Simulation summary

Compound & System & Method & Remark & Initial-state Zn 1s core-level binding energy shift relative to the Zn average in the defect-free film [eV] & Defect-induced initial-state shift in the Zn 1s binding energy of the same atom [eV] \\
\hline
Ga-Zn-O in the amorphous phase (Ga:Zn at. ratio 1:2) & Zn atom (bonded to 5 O; to 4 O without the defect; 3.94 Å from the defect) at an O vacancy (charge +2; the missing O was bonded to 2 Ga and 2 Zn; nearest metals Zn at 2.1 Å, Ga at 2.5 Å, Ga at 2.6 Å, Ga at 2.6 Å and Zn at 2.7 Å) & r2SCAN & not checked against measurements; a learned potential made the glass; without the cell's charged background, about 0.2 eV higher per unit of positive charge; with the core hole its sign may differ & 0.21 & 0.07 \\
Ga-Zn-O in the amorphous phase (Ga:Zn at. ratio 2:1) & Zn atom (bonded to 4 O; 3.96 Å from the defect) at an O vacancy holding one H (charge -1; as H on metal; the missing O was bonded to 2 Ga and 1 Zn; nearest metals Ga at 1.8 Å, Ga at 1.9 Å, Ga at 3.1 Å, Ga at 3.1 Å and Zn at 3.3 Å) & r2SCAN & not checked against measurements; a learned potential made the glass; metals trap two of the electrons; without the cell's charged background, about 0.2 eV higher per unit of positive charge; with the core hole its sign may differ & -0.05 & 0.06 \\